First-principles data

polar Pca2₁ ZrO2 containing Ga on 6.25% of cation sites together with compensating O-site vacancies on 1.56% of O sites, film orientation (111), biaxial strain 0%, one Zr30Ga2O63 SQS, switching path: uniform, via tetragonal by r2SCAN+rVV10 (remark: not checked against measurements; the reversed state isn't stable) => barrier to the t-phase 10.2 meV per formula unit